[r2SCAN+D3(BJ)] orthorhombic Zr2S3Se in No. 42, pressure: 8 GPa: volume = 17.5 Å3/atom
[optB88-vdW] Pb3Bi4 in P-43m, at 2 GPa: volume = 37.6 Å3/atom